DFT results

Crystal, Space group, Case, Functional, Remark, Result
zircon-type HfSiO₄, -, "pair made of aluminum on the silicon site and aluminum on the silicon site, charge -1, spin 1/2, about Cs symmetry, nucleus: O with 1 Al at 1.81 Å and 2 Hf at 2.19 to 2.33 Å, with the most spin", r2SCAN on HSE06 geometries, this charge is never the stable one; in a test radical the isotropic part was over 25% off the all-electron value, ¹⁷O isotropic hyperfine coupling constant -73.6 MHz; anisotropic part b of the ¹⁷O hyperfine interaction (A∥ = a_iso + 2b) -94.3 MHz
alpha-quartz SiO₂, P3₂21, "pair made of boron on the silicon site and an interstitial lithium atom, charge +1, spin 1/2, about C1 symmetry, nucleus: O with 2 Si at 1.60 to 1.62 Å, 2.61 Å from the atom with the most spin", r2SCAN on HSE06 geometries, in a test radical the isotropic part was over 25% off the all-electron value, ¹⁷O isotropic hyperfine coupling constant -5.00 MHz; anisotropic part b of the ¹⁷O hyperfine interaction (A∥ = a_iso + 2b) -5.32 MHz
rutile GeO2, P42/mnm, "Mo on Ge's site, charge +1, spin 1/2, about D2h symmetry, nucleus: O with 3 Ge at 1.87 to 1.91 Å, 4.42 Å from the atom with the most spin, mean of 8 alike", HSE06, -, ¹⁷O isotropic hyperfine coupling constant -0.81 MHz; anisotropic part b of the ¹⁷O hyperfine interaction (A∥ = a_iso + 2b) -0.38 MHz; e²qQ/h for ¹⁷O 8.02 MHz; asymmetry parameter of the electric-field-gradient (EFG) tensor 0.07; net unpaired spin inside the atomic Voronoi polyhedron 0.001 electrons; atomic p spin population ρp (PAW sphere) 0.001 electrons
monoclinic HfO₂, -, "pair made of zirconium on the hafnium site and an interstitial hydrogen atom, charge 0, spin 1/2, about C1 symmetry, nucleus: O with 3 Hf at 2.13 to 2.26 Å and 1 Zr at 2.17 Å, 2.17 Å from the atom with the most spin", PBEsol on HSE06 geometries, this charge is never the stable one, ¹⁷O isotropic hyperfine coupling constant 1.51 MHz; anisotropic part b of the ¹⁷O hyperfine interaction (A∥ = a_iso + 2b) -6.22 MHz; net unpaired spin inside the atomic Voronoi polyhedron 0.073 electrons
monoclinic ZrO₂, -, "pair made of gallium on the zirconium site and germanium on the zirconium site, charge 0, spin 1/2, about C1 symmetry, nucleus: O with 1 Ge at 1.88 Å and 1 Zr at 2.37 Å, with the most spin", r2SCAN on HSE06 geometries, "a lower, rearranged state exists; in a test radical the isotropic part was over 25% off the all-electron value", ¹⁷O isotropic hyperfine coupling constant -98.9 MHz; anisotropic part b of the ¹⁷O hyperfine interaction (A∥ = a_iso + 2b) -87.9 MHz
InGaZnO4, P2/m, "Rh on Ga's site, Ga and Zn ordered in rows, charge -1, spin 1/2, about Cs symmetry, nucleus: O with 1 Ga at 1.81 Å, 2 Zn at 1.95 to 2.19 Å and 1 Rh at 2.09 Å, 2.09 Å from the atom with the most spin, mean of 2 alike", PBEsol on HSE06 geometries, -, ¹⁷O isotropic hyperfine coupling constant -0.38 MHz; anisotropic part b of the ¹⁷O hyperfine interaction (A∥ = a_iso + 2b) -5.56 MHz; e²qQ/h for ¹⁷O 4.21 MHz; net unpaired spin inside the atomic Voronoi polyhedron 0.040 electrons
monoclinic Ga₂O₃, -, "pair made of lithium on the gallium site and an interstitial hydrogen atom, charge 0, spin 1/2, on the Ga site with 4 O at a mean 1.84 Å, about C1 symmetry, nucleus: O with 2 Ga at 1.89 to 2.00 Å and 1 Li at 1.90 Å, with the most spin", HSE06, -, ¹⁷O isotropic hyperfine coupling constant -60.0 MHz; anisotropic part b of the ¹⁷O hyperfine interaction (A∥ = a_iso + 2b) -126 MHz; e²qQ/h for ¹⁷O -12.5 MHz; asymmetry parameter of the electric-field-gradient (EFG) tensor 0.55; net unpaired spin inside the atomic Voronoi polyhedron 0.822 electrons; local s-channel spin population (PAW-sphere projection) 0.013 electrons
ZrHfO₄, Pc, "pair made of fluorine on the oxygen site and silicon on the hafnium site, polar orthorhombic phase, Hf and Zr in alternate (001) planes, charge 0, spin 1/2, on the O site with 2 Hf and 1 Zr at a mean 2.11 Å, about C1 symmetry, nucleus: O with 1 Si at 1.68 Å, 1 Hf at 2.17 Å and 1 Zr at 2.37 Å, 1.68 Å from the atom with the most spin", r2SCAN on HSE06 geometries, this charge is never the stable one; in a test radical the isotropic part was over 25% off the all-electron value, ¹⁷O isotropic hyperfine coupling constant -78.9 MHz; anisotropic part b of the ¹⁷O hyperfine interaction (A∥ = a_iso + 2b) -10.8 MHz
cubic Y₂O₃, -, "pair made of nitrogen on the oxygen site and nitrogen on the oxygen site, charge -1, spin 1/2, about C2 symmetry, nucleus: O with 4 Y at 2.25 to 2.32 Å, 2.99 Å from the atom with the most spin, mean of 2 alike", HSE06, this charge is never the stable one, ¹⁷O isotropic hyperfine coupling constant -1.32 MHz; anisotropic part b of the ¹⁷O hyperfine interaction (A∥ = a_iso + 2b) -1.20 MHz; e²qQ/h for ¹⁷O -0.83 MHz; asymmetry parameter of the electric-field-gradient (EFG) tensor 0.33; net unpaired spin inside the atomic Voronoi polyhedron 0.006 electrons; atomic p spin population ρp (PAW sphere) 0.005 electrons
alpha-Al₂O₃, -, "platinum on the aluminum site, charge -2, spin 1/2, about C1 symmetry, nucleus: O with 3 Al at 1.78 to 1.88 Å, 2.54 Å from the atom with the most spin", PBEsol on HSE06 geometries, this charge is never the stable one, ¹⁷O isotropic hyperfine coupling constant -32.0 MHz; anisotropic part b of the ¹⁷O hyperfine interaction (A∥ = a_iso + 2b) -9.17 MHz; e²qQ/h for ¹⁷O 2.17 MHz; net unpaired spin inside the atomic Voronoi polyhedron 0.061 electrons
hexagonal La₂O₃, P3̄m1, "pair made of zirconium on the lanthanum site and the oxygen self-interstitial, charge +2, spin 1/2, about C1 symmetry, nucleus: O with 1 O at 1.33 Å, 1 Zr at 2.33 Å and 3 La at 2.57 to 2.97 Å, part of the defect and with the most spin", r2SCAN on HSE06 geometries, in a test radical the isotropic part was over 25% off the all-electron value, ¹⁷O isotropic hyperfine coupling constant -64.8 MHz; anisotropic part b of the ¹⁷O hyperfine interaction (A∥ = a_iso + 2b) -78.0 MHz
rutile SnO2, P42/mnm, "Ga on Sn's site next to In on Sn's site, charge -1, spin 1/2, about Cs symmetry, nucleus: O with 1 Ga at 2.13 Å, 1 Sn at 2.16 Å and 1 In at 2.28 Å, with the most spin", HSE06, -, ¹⁷O isotropic hyperfine coupling constant -51.0 MHz; anisotropic part b of the ¹⁷O hyperfine interaction (A∥ = a_iso + 2b) -133 MHz; e²qQ/h for ¹⁷O -13.8 MHz; asymmetry parameter of the electric-field-gradient (EFG) tensor 0.25; net unpaired spin inside the atomic Voronoi polyhedron 0.917 electrons; local s-channel spin population (PAW-sphere projection) 0.013 electrons
wurtzite ZnO, P6₃mc, "pair made of lithium on the zinc site and sulfur on the oxygen site, charge 0, spin 1/2, about Cs symmetry, nucleus: O with 4 Zn at 1.95 to 1.99 Å, 3.34 Å from the atom with the most spin, mean of 2 alike", r2SCAN on HSE06 geometries, this charge is never the stable one; in a test radical the isotropic part was over 25% off the all-electron value, ¹⁷O isotropic hyperfine coupling constant -6.64 MHz; anisotropic part b of the ¹⁷O hyperfine interaction (A∥ = a_iso + 2b) -6.92 MHz
zircon-type ZrSiO₄, -, "pair made of aluminum on the silicon site and an oxygen vacancy defect, charge +2, spin 1/2, about C1 symmetry, nucleus: O with 1 Si at 1.62 Å and 2 Zr at 2.18 to 2.28 Å, 2.45 Å from the atom with the most spin", HSE06, -, ¹⁷O isotropic hyperfine coupling constant -4.39 MHz; anisotropic part b of the ¹⁷O hyperfine interaction (A∥ = a_iso + 2b) -2.42 MHz; net unpaired spin inside the atomic Voronoi polyhedron 0.011 electrons; local s-channel spin population (PAW-sphere projection) 0.001 electrons; atomic p spin population ρp (PAW sphere) 0.010 electrons
MgO, Fm3̄m, "pair made of nitrogen on the oxygen site and nitrogen on the oxygen site, charge -1, spin 1/2, about D2h symmetry, nucleus: O with 6 Mg at 2.05 to 2.16 Å, 3.02 Å from the atom with the most spin, mean of 4 alike", PBEsol on HSE06 geometries, -, ¹⁷O isotropic hyperfine coupling constant 2.42 MHz; anisotropic part b of the ¹⁷O hyperfine interaction (A∥ = a_iso + 2b) -0.41 MHz; e²qQ/h for ¹⁷O 0.57 MHz; net unpaired spin inside the atomic Voronoi polyhedron 0.000 electrons
Si2N2O, Cmc21, "Sc on Si's site, charge 0, spin 1/2, about C1 symmetry, nucleus: O with 2 Si at 1.61 to 1.64 Å, 2.64 Å from the atom with the most spin", DD-PBE0 on HSE06 geometries, -, ¹⁷O isotropic hyperfine coupling constant -14.3 MHz; anisotropic part b of the ¹⁷O hyperfine interaction (A∥ = a_iso + 2b) -4.38 MHz; e²qQ/h for ¹⁷O -5.29 MHz; net unpaired spin inside the atomic Voronoi polyhedron 0.023 electrons